Within phonons alone in r2SCAN, at 300 K, rock salt thorium mononitride (Fm3̄m, No. 225) is found to have a r2SCAN electron mean free path at room temperature of 4.6 nm.